At the r2SCAN+rVV10 level, the etch step (*Si)2SiBr2 + Br(g) → (*Si)SiBr3 + *Si• (Br• breaking the Si-Si back bond; once the site has reacted with 1 HBr) on Si(111) with every top Si atom bearing a single H (A = 1.15 nm² per surface cell) (remark: not checked against measurements; without the halogen atom's spin-orbit coupling) shows an adsorption energy of the reactant in the initial state, negative when bound of -0.47 eV.